Calculated properties

Formula & Symmetry & Method & Result \\
\hline
Sr$_{2}$AgGe & No. 11 & r²SCAN & interband contribution to ε$_{2}$ at 0.5 eV 7.1; interband contribution to ε$_{2}$ at 0.75 eV 9.1; interband contribution to ε$_{2}$ at 1 eV 16; interband contribution to ε$_{2}$ at 1.25 eV 15; interband contribution to ε$_{2}$ at 1.5 eV 19; interband contribution to ε$_{2}$ at 2 eV 14 \\
Nb$_{2}$Ga$_{3}$ & No. 43 & r²SCAN & interband contribution to ε$_{2}$ at 3 eV 17; interband contribution to ε$_{2}$ at 5 eV 14 \\
YSc5P6 & C2/m & r²SCAN & interband contribution to ε$_{2}$ at 0.5 eV 2.0; interband contribution to ε$_{2}$ at 0.75 eV 0.38; interband contribution to ε$_{2}$ at 1 eV 4.4; interband contribution to ε$_{2}$ at 1.25 eV 16; interband contribution to ε$_{2}$ at 1.5 eV 15; interband contribution to ε$_{2}$ at 2 eV 13 \\
LaAg$_{2}$Zn$_{3}$ & No. 191 & r²SCAN & interband contribution to ε$_{2}$ at 0.5 eV 70; interband contribution to ε$_{2}$ at 0.75 eV 55; interband contribution to ε$_{2}$ at 1 eV 31; interband contribution to ε$_{2}$ at 1.25 eV 23; interband contribution to ε$_{2}$ at 1.5 eV 20; interband contribution to ε$_{2}$ at 2 eV 19 \\
Cu4Zn4Al & I4/mmm & r²SCAN & interband contribution to ε$_{2}$ at 3 eV 9.3; interband contribution to ε$_{2}$ at 5 eV 6.2 \\
dizirconium carbide & No. 164 & r²SCAN & interband contribution to ε$_{2}$ at 0.5 eV 22; interband contribution to ε$_{2}$ at 0.75 eV 38; interband contribution to ε$_{2}$ at 1 eV 47; interband contribution to ε$_{2}$ at 1.25 eV 25; interband contribution to ε$_{2}$ at 1.5 eV 16; interband contribution to ε$_{2}$ at 2 eV 15 \\
Nb$_{3}$PN & No. 63 & r²SCAN & interband contribution to ε$_{2}$ at 3 eV 17; interband contribution to ε$_{2}$ at 5 eV 8.0 \\
TiNbAu$_{4}$ & No. 123 & r²SCAN & interband contribution to ε$_{2}$ at 3 eV 8.7; interband contribution to ε$_{2}$ at 5 eV 9.7 \\
Mg$_{2}$In$_{6}$Sn & No. 12 & r²SCAN & interband contribution to ε$_{2}$ at 3 eV 5.8; interband contribution to ε$_{2}$ at 5 eV 1.3 \\
Y5In2Si2 & Cmce & r²SCAN & interband contribution to ε$_{2}$ at 0.5 eV 65; interband contribution to ε$_{2}$ at 0.75 eV 34; interband contribution to ε$_{2}$ at 1 eV 24; interband contribution to ε$_{2}$ at 1.25 eV 20; interband contribution to ε$_{2}$ at 1.5 eV 17; interband contribution to ε$_{2}$ at 2 eV 14 \\
Y$_{2}$Ir$_{3}$CuAl$_{4}$ & No. 115 & r²SCAN & interband contribution to ε$_{2}$ at 0.5 eV 79; interband contribution to ε$_{2}$ at 0.75 eV 48; interband contribution to ε$_{2}$ at 1 eV 32; interband contribution to ε$_{2}$ at 1.25 eV 24; interband contribution to ε$_{2}$ at 1.5 eV 24; interband contribution to ε$_{2}$ at 2 eV 15 \\
Nb$_{2}$RhAl$_{3}$ & No. 194 & r²SCAN & interband contribution to ε$_{2}$ at 0.5 eV 53; interband contribution to ε$_{2}$ at 0.75 eV 48; interband contribution to ε$_{2}$ at 1 eV 45; interband contribution to ε$_{2}$ at 1.25 eV 41; interband contribution to ε$_{2}$ at 1.5 eV 24; interband contribution to ε$_{2}$ at 2 eV 19 \\
Ca$_{6}$Ag$_{5}$ & No. 71 & r²SCAN & interband contribution to ε$_{2}$ at 3 eV 2.6; interband contribution to ε$_{2}$ at 5 eV 2.5 \\
NiPdGa & No. 62 & r²SCAN & interband contribution to ε$_{2}$ at 0.5 eV 63; interband contribution to ε$_{2}$ at 0.75 eV 42; interband contribution to ε$_{2}$ at 1 eV 39; interband contribution to ε$_{2}$ at 1.25 eV 38; interband contribution to ε$_{2}$ at 1.5 eV 26; interband contribution to ε$_{2}$ at 2 eV 17 \\
BaPd8As4 & I4/m & r²SCAN & interband contribution to ε$_{2}$ at 3 eV 8.5; interband contribution to ε$_{2}$ at 5 eV 5.0 \\
Sr$_{3}$Ni$_{4}$P$_{4}$ & No. 71 & r²SCAN & interband contribution to ε$_{2}$ at 0.5 eV 36; interband contribution to ε$_{2}$ at 0.75 eV 24; interband contribution to ε$_{2}$ at 1 eV 17; interband contribution to ε$_{2}$ at 1.25 eV 14; interband contribution to ε$_{2}$ at 1.5 eV 12; interband contribution to ε$_{2}$ at 2 eV 9.3 \\
CaInGa6 & Pmm2 & r²SCAN & interband contribution to ε$_{2}$ at 3 eV 15; interband contribution to ε$_{2}$ at 5 eV 3.3 \\
Tm2OsB6 & Pbam & r²SCAN & interband contribution to ε$_{2}$ at 0.5 eV 16; interband contribution to ε$_{2}$ at 0.75 eV 11; interband contribution to ε$_{2}$ at 1 eV 10; interband contribution to ε$_{2}$ at 1.25 eV 10; interband contribution to ε$_{2}$ at 1.5 eV 12; interband contribution to ε$_{2}$ at 2 eV 14 \\
Zr$_{4}$InAlC$_{2}$ & No. 187 & r²SCAN & interband contribution to ε$_{2}$ at 0.5 eV 22; interband contribution to ε$_{2}$ at 0.75 eV 24; interband contribution to ε$_{2}$ at 1 eV 24; interband contribution to ε$_{2}$ at 1.25 eV 17; interband contribution to ε$_{2}$ at 1.5 eV 19; interband contribution to ε$_{2}$ at 2 eV 16 \\
NiPd$_{3}$ & No. 25 & r²SCAN & interband contribution to ε$_{2}$ at 0.5 eV 115; interband contribution to ε$_{2}$ at 0.75 eV 70; interband contribution to ε$_{2}$ at 1 eV 44; interband contribution to ε$_{2}$ at 1.25 eV 32; interband contribution to ε$_{2}$ at 1.5 eV 26; interband contribution to ε$_{2}$ at 2 eV 19 \\
Y$_{3}$AgAl$_{3}$Ge$_{2}$ & No. 189 & r²SCAN & interband contribution to ε$_{2}$ at 0.5 eV 34; interband contribution to ε$_{2}$ at 0.75 eV 22; interband contribution to ε$_{2}$ at 1 eV 24; interband contribution to ε$_{2}$ at 1.25 eV 36; interband contribution to ε$_{2}$ at 1.5 eV 36; interband contribution to ε$_{2}$ at 2 eV 21 \\
MoPd$_{2}$Ge$_{3}$ & No. 26 & r²SCAN & interband contribution to ε$_{2}$ at 3 eV 19; interband contribution to ε$_{2}$ at 5 eV 12 \\
Hf2Zr2C3 & C2/m & r²SCAN & interband contribution to ε$_{2}$ at 3 eV 11; interband contribution to ε$_{2}$ at 5 eV 8.7 \\
Ba$_{3}$Ti$_{2}$O$_{6}$ & No. 139 & r2SCAN+U & interband contribution to ε$_{2}$ at 3 eV 1.4; interband contribution to ε$_{2}$ at 5 eV 3.9 \\